Crystal, System, Functional, Remark, Result
bare TiN(100) slab, "reaction LaCp3 → C15H14La* + H* (by C-H scission, on the surface's metal atoms; LaCp3 = tris(cyclopentadienyl)lanthanum), 1.16 nm² slab cell, gas phase at 10 Pa", transition-state theory on r2SCAN+rVV10, this method missed its lab check on sticking probabilities, "k_B T² d ln k/dT for the reaction from the adsorbed state at 250 °C 0.99 eV; lg(A/s⁻¹) for the forward reaction of the adsorbed reactant, T = 250 °C 13.6; log10 k_fwd (k_fwd in s⁻¹, adsorbed reactant) at 250 °C 4.0; log10 of the back-reaction rate constant in s⁻¹ at 250 °C 1.9; base-10 logarithm of the reactive sticking coefficient, 250 °C -2.8"
α-cristobalite SiO2(101) with 4.9 OCH3 per nm², "reaction OMe* + MoCl5 → Cl* + MoCl4(OMe), 1.63 nm² cell, gas at 10 Pa", transition-state theory on rev-vdW-DF2//r2SCAN+rVV10, "this method missed its lab check on sticking probabilities; an approximate top, which may be no true saddle; with estimated vibrations", "k_B T² d ln k/dT for the reaction from the adsorbed state at 250 °C 1.18 eV; log10 k_fwd (k_fwd in s⁻¹, adsorbed reactant) at 250 °C 0.1; log10 of the back-reaction rate constant in s⁻¹ at 250 °C 0.2; base-10 logarithm of the reactive sticking coefficient, 250 °C -12.7"
"Ru(0001), with a quarter layer of O in hcp hollows (2×2)", "reaction Hf(NMe2)4 → C8H23HfN4* + H* (by C-H scission, on the surface's metal atoms; Hf(NMe2)4 = tetrakis(dimethylamido)hafnium) at a full inhibitor layer of aniline (bound by aniline → C6H6N* + ½ H2; 4.0 per nm²), 1.76 nm² cell, gas at 10 Pa", transition-state theory on optB88-vdW//r2SCAN+rVV10, not checked against measurements; with estimated vibrations, "k_B T² d ln k/dT for the reaction from the adsorbed state at 250 °C 1.48 eV; log10 k_fwd (k_fwd in s⁻¹, adsorbed reactant) at 250 °C -4.6; base-10 logarithm of the reactive sticking coefficient, 250 °C -16.3"
OH-terminated amorphous HfO2 (6.7 OH nm⁻²), "reaction HfCl4 → HfCl3* + Cl* at a full inhibitor layer of butanoic acid (bound by nPrCOOH + OH* → C4H7O2* + H2O; 5.0 per nm²), 1.19 nm² slab cell, gas phase at 10 Pa", transition-state theory on r2SCAN+rVV10, "not checked against measurements; from a constrained structure, not a true saddle; one patch of a glass that a learned potential made; the inhibitors move aside, over an unknown barrier; the top may be a constrained point on the way into the layer; the top of the way in, as none of the reaction's own was located; with estimated vibrations", "k_B T² d ln k/dT for the reaction from the adsorbed state at 250 °C 1.04 eV; lg(A/s⁻¹) for the forward reaction of the adsorbed reactant, T = 250 °C 11.4; log10 k_fwd (k_fwd in s⁻¹, adsorbed reactant) at 250 °C 1.3; log10 of the gross forward rate per site in s⁻¹ at 250 °C, not corrected for the reverse reaction -7.7"
clean (110) surface of tungsten, "reaction MoO2Cl2 → MoOCl2* + O* at a full inhibitor layer of butanethiol (bound by BuSH → C4H9S* + ½ H2; 6.1 per nm²), less one molecule per cell,, 1.48 nm² slab cell, gas phase at 10 Pa", transition-state theory on optB88-vdW//r2SCAN+rVV10, "not checked against measurements; from a constrained structure, not a true saddle; the adsorbed precursor is ionized, so this holds only at about one per cell; the rate leaves out the wait in a deeper state, so may be far too fast; the reference layer relaxed to a lower form; the top may be a constrained point on the way into the layer; with estimated vibrations", "k_B T² d ln k/dT for the reaction from the adsorbed state at 400 °C 0.33 eV; log10 k_fwd (k_fwd in s⁻¹, adsorbed reactant) at 400 °C 9.7"
"amorphous Ta2O5 with 4.7 OH per nm², carrying the product of O-H* + Ru(dmpd)2 → O-Ru(dmpd)* + Hdmpd", "reaction Ru(dmpd)* + H2 → RuH* + Hdmpd, 1.27 nm² cell, gas at 10 Pa", transition-state theory on optB88-vdW//r2SCAN+rVV10, not checked against measurements; one patch of a glass that a learned potential made; the precursor's own reaction is doubtful; the reference surface relaxed to a lower form; the saddle covers only part of the step; the slab has a lower form, "k_B T² d ln k/dT for the reaction from the adsorbed state at 250 °C 0.23 eV; log10 k_fwd (k_fwd in s⁻¹, adsorbed reactant) at 250 °C 10.3; log10 of the back-reaction rate constant in s⁻¹ at 250 °C 12.8; log10 of the gross forward rate per site in s⁻¹ at 250 °C, not corrected for the reverse reaction 2.2"
clean (111) surface of copper, "reaction Ru(chd)(CO)3 → Ru(CO)3* + chd* (Ru(chd)(CO)3 = tricarbonyl(1,3-cyclohexadiene)ruthenium) at a full inhibitor layer of pyridine (bound by pyridine → C5H4N* + ½ H2; 4.7 per nm²), less one molecule per cell,, 1.48 nm² slab cell, gas phase at 10 Pa", transition-state theory on r2SCAN+rVV10, "not checked against measurements; from a constrained structure, not a true saddle; the inhibitors move aside, over an unknown barrier; with estimated vibrations", "k_B T² d ln k/dT for the reaction from the adsorbed state at 250 °C 2.45 eV; lg(A/s⁻¹) for the forward reaction of the adsorbed reactant, T = 250 °C 14.1; log10 k_fwd (k_fwd in s⁻¹, adsorbed reactant) at 250 °C -9.5; log10 of the back-reaction rate constant in s⁻¹ at 250 °C -10.8; base-10 logarithm of the reactive sticking coefficient, 250 °C -22.2"
clean (001) surface of C54-TiSi2, "reaction Hf(MeCp)2Me2 → Hf(MeCp)2Me* + Me* (Hf(MeCp)2Me2 = dimethylbis(methylcyclopentadienyl)hafnium), 1.57 nm² slab cell, gas phase at 10 Pa", transition-state theory on optB88-vdW//r2SCAN+rVV10, r2SCAN+rVV10 missed its lab check on sticking probabilities; includes a rearrangement of the surface; its electronic state is in doubt; the saddle may be that of another motion; the slab has a lower form, "k_B T² d ln k/dT for the reaction from the adsorbed state at 250 °C 0.52 eV; log10 k_fwd (k_fwd in s⁻¹, adsorbed reactant) at 250 °C 6.0; log10 of the gross forward rate per site in s⁻¹ at 250 °C, not corrected for the reverse reaction 4.1"
clean (110) surface of molybdenum, "reaction [C6H5N]H* + Al(iBu)3 → [C6H5N]Al(iBu)2* + isobutane (Al(iBu)3 = triisobutylaluminium) at a full inhibitor layer of aniline (bound by aniline → C6H6N* + ½ H2; 2.6 per nm²), 1.54 nm² slab cell, gas phase at 10 Pa", transition-state theory on r2SCAN+rVV10, not checked against measurements; with estimated vibrations, "k_B T² d ln k/dT for the reaction from the adsorbed state at 250 °C 0.93 eV; lg(A/s⁻¹) for the forward reaction of the adsorbed reactant, T = 250 °C 11.9; log10 k_fwd (k_fwd in s⁻¹, adsorbed reactant) at 250 °C 3.0; log10 of the back-reaction rate constant in s⁻¹ at 250 °C -3.8; E_A (Arrhenius) for volatile product desorption at 250 °C 0.53 eV; log10 of the prefactor of desorption of the gaseous product in s⁻¹ at 250 °C 16.2"